transition-state theory on PBEsol gives a single Hf atom adsorbed on W(211) (remark: the same calculation in r2SCAN+rVV10 missed its lab check on barriers) a hopping rate per path in the easiest direction at 25 °C of 320 s⁻¹, a hopping rate per path in the easiest direction at 100 °C of 29000 s⁻¹, a hopping rate per path in the easiest direction at 250 °C of 5.1e+06 s⁻¹ and a hopping rate per path in the easiest direction at 400 °C of 8.9e+07 s⁻¹.

r2SCAN+rVV10 predicts that the reaction OH* + EtSH → SEt* + H2O (surface group's replacement) on a-InGaZnO4 slab with a surface OH concentration of 6.9 per nm² (A_cell = 1.16 nm²) (remark: one patch of a glass that a learned potential made) has an E_HOMO (slab, vs. vacuum, before reaction) of -5.86 eV, a lowest unoccupied energy level of the starting slab with respect to vacuum of -3.99 eV and an outward dipole change Δμ per cell (TS − initial surface) of 0.37 e Å.

r²SCAN gives a pair made of antisite Ga on the As sublattice and a S-for-As substitution in zinc-blende GaAs (F-43m, cubic) (minimum-energy configuration at every charge state) a (−/0) thermodynamic transition level above the valence band edge of 0.33 eV, a d(ET − EV)/dp, 0/-1 level of 3 meV/GPa and a rate of change with pressure of EC − ET for the (0/-1) level of 107 meV/GPa.

HSE predicts that an Ir-for-Ti substitution in cubic TiSrO3 (Pm-3m, cubic) (remark: a charge may not be stable) has a photoluminescence linewidth at 300 K for recombination of a valence-band hole with the defect in charge state 0 of 0.64 eV.

r2SCAN on HSE06 geometries gives Ba on Hf's site next to W on Hf's site in monoclinic HfO2 (P21/c) (charge -2, spin 1, about C1 symmetry, nucleus: Hf with 7 O at 2.04 to 2.24 Å, 3.35 Å from the atom with the most spin) (remark: hardly checked against measurements for such a metal; the isotropic part lacks core polarization) a Hf-177 isotropic HFCC of 8.67 MHz and an axial part (A∥ − A_iso)/2 of the ¹⁷⁷Hf hyperfine tensor of 0.21 MHz.

r²SCAN gives (10-13) twin-boundary diffusion of interstitial Cu in WC-type TaN (remark: not checked against measurements) an activation energy for migration along [1-210] of 1.48 eV and an activation energy for migration along [30-3-2] of 6.32 eV.

PBE0-D3(BJ)//ωB97X-D3(BJ) gives an intermediate of the gas-phase silylation Rh(acac)(cod) + SiH2Cl2 → Rh(SiHCl2)(cod) + Hacac (singlet, whose only reacting bonds are the old Rh-O and the new Rh-Si; Hacac: acetylacetone (enol), acac: acetylacetonate, cod: 1,5-cyclooctadiene) (remark: not checked against measurements) an enthalpy minus the summed enthalpies of the isolated reactants, all at 298 K of -18.9 kJ mol⁻¹.

r2SCAN with a full core hole predicts that an O atom (neighbours Ga at 1.83 Å (which has 4 O), Ga at 1.87 Å (5 O), In at 2.06 Å (6 O)) in amorphous In-Ga-Zn-O (In:Ga:Zn = 2:3:1) (melt-quench model no. 3, without defects, 1 eV smearing, energy calibration from the experimental ZnO peak position) (remark: such values missed their lab check; a learned potential made the glass) has an O K-edge XANES onset energy at σ = 0.25 Mb of 532.57 eV, a centre of gravity of the oxygen K-edge X-ray absorption spectrum over 528–548 eV of 538.98 eV, a 1st peak energy in O K-XANES (of 4 peaks) of 534.5 eV, an O K-edge NEXAFS peak energy (2nd peak out of 4) of 538.1 eV, a photon energy at the 3rd of 4 O K-edge absorption maxima of 540.8 eV and a 4th peak energy in O K-XANES (of 4 peaks) of 546.0 eV.